Simulation summary

1. trigonal ThCu₂P₂(112̄0) surface [P3̄m1], 5.9 Å film: HSE06 hybrid DFT avg. NN distance r_NN 2.438 Å, separation of the film's two opposite outermost atomic planes 4.124 Å, min. internuclear distance 2.328 Å